First-principles data

Task: estimate the hybrid DFT (HSE06) result for an O vacancy near the SiO2 interface on the polar faces of 4H-SiC (model 3) (4.4 Å deep in a-SiO2 on C-face 4H-SiC (000-1), interface 2, 2 Si neighbours) (remark: one site in one model; a metastable level; this method missed its lab check).
Answer: vertical transition level for charge +2 to +1 above the VBM of 4H-SiC 3.04 eV, relaxation energy after the vertical transition from charge +2 to +1 2.47 eV and mass-weighted atomic displacement on charge capture or emission, ΔQ (+2/+1) 3.5 amu^½ Å